Calculated properties

PBE predicts that neutral Ta on the Ti site in TiTaSi4 [F222] (36-site supercell) has a DOS near EF (about ±0.4 eV) of 0.296 states/eV per atom.